When thortveitite-type Y2Si2O7 (biaxially strained by -2% in the (100) plane) is calculated with SevenNet-l3i5 (machine-learned potential), the strain energy is 6.420 meV atom⁻¹ and the mean in-plane stress σ∥ (positive = tensile) is -3.822 GPa. We ran PBE on cubic BAs (biaxially strained by -2.4% in the (001) plane) and found that its strain energy is 16.07 meV atom⁻¹ and its mean in-plane stress σ∥ (positive = tensile) is -7.894 GPa. We ran rev-vdW-DF2 on GeBi4Te7 in P-3m1 (biaxially strained by +2% in the (0001) plane) and found that its strain energy is 5.023 meV atom⁻¹ and its mean in-plane stress σ∥ (positive = tensile) is 1.208 GPa. When Mo2W3Si10 in C2/m (uniaxially strained by +1% along [001]) is calculated with PET-OMAD-S (machine-learned potential), the strain energy is 1.506 meV atom⁻¹ and the uniaxial stress (+ tensile, − compressive) is 3.563 GPa. We ran SevenNet-l3i5 (machine-learned potential) on layered hexagonal AlN ((10-10) biaxial strain, ε∥ = +1.5%, ε⊥ = 0) and found that its strain energy is 5.355 meV atom⁻¹ and its mean in-plane stress σ∥ (positive = tensile) is 5.593 GPa. When an isolated sheet of Mo3S4Te2 (uniaxial strain εxx = -0.8%, x ∥ shortest lattice vector) is calculated with PBEsol, the strain energy is 0.833 meV atom⁻¹ and the uniaxial membrane stress (negative in compression) is -0.973 N/m. We ran PET-MAD-S 1.6 (machine-learned potential) on KLaZrTiO6 in I-4 (+3% biaxial strain in the (001) plane, other dimensions held) and found that its strain energy is 25.14 meV atom⁻¹ and its mean in-plane stress σ∥ (positive = tensile) is 9.759 GPa. We ran MACE-MPA-0 (machine-learned potential) on ZnMg3O4 in Imm2 (under uniaxial strain of +2% in the [100] direction, other dimensions fixed) and found that its strain energy is 2.449 meV atom⁻¹ and its uniaxial stress (+ tensile, − compressive) is 3.338 GPa.